DFT results

Formula	System	Functional	Remark	Result
amorphous indium gallium zinc oxide with an atomic ratio of In:Ga:Zn = 2:1:1	In atom (bonded to 5 O; 3.81 Å from the defect) at an O vacancy holding one H (charge +1; as H on metal; the missing O was bonded to 1 Ga and 2 Zn; nearest metals Ga at 1.9 Å, Zn at 2.0 Å, Zn at 2.8 Å, Zn at 3.0 Å and Zn at 3.3 Å)	HSE06 on r2SCAN geometries	such values missed their lab check, which had only other elements; a learned potential made the glass	quadrupole coupling C_Q of ¹¹⁵In 304 MHz
amorphous InGaZnO4 with a low mass density of 5.24 g cm⁻³	In atom (bonded to 5 O; 3.05 Å from the defect) at interstitial H (charge -1; as a hydroxyl; nearest metals Zn at 2.3 Å, Zn at 2.6 Å, In at 2.9 Å, In at 3.0 Å and In at 3.3 Å)	LAK on r2SCAN geometries	such values missed their lab check, which had only other elements; a learned potential made the glass; metals trap two of the electrons, and in HSE06 such forms are almost never as stable as charge +1	quadrupole coupling C_Q of ¹¹⁵In -223 MHz
amorphous indium gallium zinc oxide with an atomic ratio of In:Ga:Zn = 2:2:1	In atom (bonded to 6 O; to 5 O without the defect; 3.18 Å from the defect) at interstitial H (charge -1; as a hydroxyl; nearest metals Ga at 2.5 Å, In at 2.7 Å, Ga at 3.2 Å, In at 3.2 Å and Ga at 3.5 Å)	HSE06 on r2SCAN geometries	such values missed their lab check, which had only other elements; a learned potential made the glass; it may ionize in a larger cell; metals trap two of the electrons, and in HSE06 such forms are almost never as stable as charge +1; includes a lasting rearrangement of the glass	quadrupole coupling C_Q of ¹¹⁵In 197 MHz
amorphous indium gallium zinc oxide with an atomic ratio of In:Ga:Zn = 4:2:3	In atom (bonded to 5 O at 2.06 to 2.29 Å), pristine, quenched model 5	HSE06 on r2SCAN geometries	such values missed their lab check, which had only other elements; a learned potential made the glass	quadrupole coupling C_Q of ¹¹⁵In -112 MHz
amorphous form of In2O3	In atom (bonded to 6 O at 2.07 to 2.30 Å), pristine, quenched model 3	r²SCAN	such values missed their lab check, which had only other elements; a learned potential made the glass	quadrupole coupling C_Q of ¹¹⁵In -131 MHz; field-gradient asymmetry η 0.60
amorphous indium gallium zinc oxide with an atomic ratio of In:Ga:Zn = 5:1:3	In atom (bonded to 6 O; to 5 O without the defect; 3.45 Å from the defect) at interstitial H (charge -1; as H on metal; nearest metals In at 1.9 Å, In at 2.1 Å, Ga at 2.2 Å, Zn at 3.0 Å and Zn at 3.1 Å)	r²SCAN	such values missed their lab check, which had only other elements; a learned potential made the glass; usually not the lowest form at this charge	quadrupole coupling C_Q of ¹¹⁵In 356 MHz; field-gradient asymmetry η 0.27
amorphous indium gallium zinc oxide with an atomic ratio of In:Ga:Zn = 2:1:2	In atom (bonded to 5 O; 3.46 Å from the defect) at interstitial H (charge +1; as a hydroxyl; nearest metals Zn at 2.4 Å, Zn at 2.5 Å, In at 2.8 Å, Ga at 3.0 Å and In at 3.1 Å)	LAK on r2SCAN geometries	such values missed their lab check, which had only other elements; a learned potential made the glass	quadrupole coupling C_Q of ¹¹⁵In 154 MHz